Computed values

NdP5 (space group P21/m), (110) surface, ending in half a plane of P over P and P, from the bulk band edges
functional: hybrid DFT (HSE06)
remark: 4f levels left out
ionisation energy: 5.16 eV

(001)-oriented orthorhombic calcium vanadium oxide CaV₂O₄ surface (space group #20), CaO-terminated, with O beneath, from the bulk band edges
functional: r2SCAN+U
ionisation energy: 2.82 eV

(001)-oriented monoclinic lutetium disilicate surface (space group #14), terminated by a half layer of O, with Si, O, Lu, O, O, O, Lu, O, Si and 2 O beneath, from the bulk band edges
functional: DFT (r2SCAN)
ionisation energy: 7.57 eV

(112)-oriented triclinic bismuth molybdenum oxide Bi₁₄MoO₂₄ surface (space group #1), BiO-terminated, with Bi₂O₂ and Bi₂O₄ beneath, from the bulk band edges
functional: DFT (r2SCAN)
ionisation energy: 5.46 eV

(111̄)-oriented monoclinic Zn₂Si₂SbAs₃ surface (space group #5), ZnAs-terminated, with SiAs beneath, from the bulk band edges
functional: hybrid DFT (HSE06)
ionisation energy: 5.21 eV

(100)-oriented tetragonal cadmium zinc oxide CdZn₄O₅ surface (space group #119), CdZn₄O₅-terminated, with CdZn₄O₅ beneath, from the bulk band edges
functional: DFT (r2SCAN)
ionisation energy: 5.96 eV

(010)-oriented monoclinic C₂H₁₀AlB₅N₂O₁₀ surface (space group #7), terminated by H (out of OH), with O (out of OH) and H beneath, from the bulk band edges
functional: r2SCAN+rVV10
ionisation energy: 7.54 eV

(112̄0)-oriented rhombohedral strontium bismuth oxide SrBiO₃ surface (space group #146), O-terminated, with 2 O beneath, from the bulk band edges
functional: DFT (r2SCAN)
ionisation energy: 5.27 eV

(001)-oriented monoclinic barium platinum arsenide BaPt₄As₆ surface (space group #15), terminated by a half layer of BaPt₂, with As beneath, from the bulk band edges
functional: hybrid DFT (HSE06)
ionisation energy: 3.95 eV

(101̄1)-oriented rhombohedral potassium thallium oxide KTlO₂ surface (space group #166), terminated by a half layer of K, with O beneath, from the bulk band edges
functional: hybrid DFT (HSE06)
ionisation energy: 4.70 eV

(112)-oriented tetragonal Ni₂WC₈N₈ surface (space group #140), terminated by 2 C, with 2 N beneath, from the bulk band edges
functional: hybrid DFT (HSE06)
ionisation energy: 5.83 eV

(101̄0)-oriented hexagonal gadolinium scandium oxide surface (space group #194), ScO₂-terminated, with Gd₂O₂ beneath, from the bulk band edges
functional: DFT (r2SCAN)
ionisation energy: 5.69 eV

(101̄1)-oriented rhombohedral RhBO₃ surface (space group #167), terminated by a half layer of BO, with O beneath, from the bulk band edges
functional: DFT (r2SCAN)
ionisation energy: 6.27 eV

(101̄)-oriented monoclinic lanthanum zinc pentaborate surface (space group #14), O-terminated, with B (out of BO₂), 2 O (out of BO₂) and O beneath, from the bulk band edges
functional: DFT (r2SCAN)
ionisation energy: 7.71 eV

(211)-oriented orthorhombic chromium(III) nitride surface (space group #71), N-terminated, with Cr beneath, from the bulk band edges
functional: DFT (r2SCAN)
ionisation energy: 4.86 eV

(110)-oriented weberite-type NbGd₃O₇ surface (space group #63), terminated by a half layer of O, with 2 O and Gd beneath, from the bulk band edges
functional: DFT (r2SCAN)
ionisation energy: 6.11 eV

(100)-oriented triclinic BiMnO₅As surface (space group #2), BiO-terminated, with O beneath, from the bulk band edges
functional: hybrid DFT (HSE06)
ionisation energy: 5.61 eV

(110)-oriented orthorhombic yttrium tantalum oxide Y₃TaO₇ surface (space group #63), terminated by a half layer of O, with 3 O beneath, from the bulk band edges
functional: DFT (r2SCAN)
ionisation energy: 7.01 eV

(131)-oriented orthorhombic lithium lanthanum copper oxide LiLa₄CuO₈ surface (space group #65), terminated by a half layer of O, with 2 La beneath, from the bulk band edges
functional: DFT (r2SCAN)
ionisation energy: 5.50 eV

Mn2As2O7 (space group C2/m), (001) surface, ending in half a plane of Mn over 2 O, from the bulk band edges
functional: r2SCAN+U
ionisation energy: 6.47 eV

(101̄0)-oriented hexagonal tripotassium arsenide surface (space group #194), terminated by a half layer of K, with K₂As beneath, from the bulk band edges
functional: hybrid DFT (HSE06)
ionisation energy: 2.30 eV

Au2O3 (space group Fdd2), (101) surface, ending in AuO over O, from the bulk band edges
functional: DFT (r2SCAN)
ionisation energy: 6.33 eV

(101̄0)-oriented trigonal Na₂N₂H₁₈B₁₂ surface (space group #164), H-terminated, with H and NaN beneath, from the bulk band edges
functional: hybrid DFT (HSE06)
ionisation energy: 7.50 eV

(110)-oriented skutterudite iridium triarsenide surface, terminated by a half layer of As, with 2 As beneath, from the bulk band edges
functional: DFT (r2SCAN)
ionisation energy: 4.40 eV

(311)-oriented half-Heusler yttrium platinum antimonide surface, Pt-terminated, with Sb beneath, from the bulk band edges
functional: hybrid DFT (HSE06)
ionisation energy: 4.46 eV

(100)-oriented triclinic barium divanadate surface (space group #2), terminated by a half layer of O, with O beneath, from the bulk band edges
functional: DFT (r2SCAN)
ionisation energy: 7.36 eV

(101̄)-oriented monoclinic strontium calcium tin telluride SrCa₂SnTe₄ surface (space group #10), CaSnTe₂-terminated, with SrCaTe₂ beneath, from the bulk band edges
functional: hybrid DFT (HSE06)
ionisation energy: 5.23 eV

Rb2PdC2 (space group P-3m1), (10-10) surface, ending in Rb over PdC2, from the bulk band edges
functional: DFT (r2SCAN)
ionisation energy: 2.16 eV

(011̄1)-oriented glaserite-type Mo₂NaCs₃O₈ surface, terminated by a half layer of Cs, with O beneath, from the bulk band edges
functional: DFT (r2SCAN)
ionisation energy: 5.37 eV

(112)-oriented orthorhombic zinc(II) sulfate surface (space group #63), O-terminated, with O and O beneath, from the bulk band edges
functional: hybrid DFT (HSE06)
ionisation energy: 9.15 eV

(100)-oriented monoclinic Sb₂AsSe₂ surface (space group #12), Se-terminated, with Sb and As beneath, from the bulk band edges
functional: hybrid DFT (HSE06)
ionisation energy: 5.02 eV

MgZnSi2P4 (space group I-4), (110) surface, ending in P over MgSi, from the bulk band edges
functional: hybrid DFT (HSE06)
ionisation energy: 5.69 eV